First-principles data

formula  symmetry  method  result
monoclinic Tl2MnTcCl6  No. 12  HSE06  calculated band gap 1.8 eV
NaSbSe2  R-3m  r²SCAN, of the electrons alone, at long wavelengths  refraction index 3.261; Δn 1.100